Simulation summary

## Co1 Mn1 Sb1 [#225], lead on the antimony site (site 1 of 2), 1 in 8
DFT (PBEsol) results
N(E) within ~0.4 eV of E_F: 0.452 states/eV per atom
degree of spin polarisation around E_F: 19.23 %
net magnetic moment of the simulation cell (spin only): 29.03 Bohr magnetons
maximum spin magnetic moment on a single atom: 3.525 Bohr magnetons

## Co1 O8 Re2 [#164], freestanding sheet, 1 layer
rev-vdW-DF2 results
vacuum work function: 7.0 eV

## ScTiCo2 [Fm-3m], (110) surface, 6.4 Å film
optPBE-vdW results
maximum spin magnetic moment on a single atom: 0.000 Bohr magnetons

## S4 Sb6 Se2 Te3, neutral antimony-site vacancy (site 5 of 6) in a sheet, 30-atom cell
hybrid DFT (HSE06) results
calculated maximum gap around the Fermi energy: 0.579 eV
calculated E_LUMO − E_HOMO: 0.000 eV